Simulation summary

- N7Ti8 (Fm-3m, cubic): phonons alone in r²SCAN, at 300 K mean free path of electrons at 300 K in r2SCAN 2.2 nm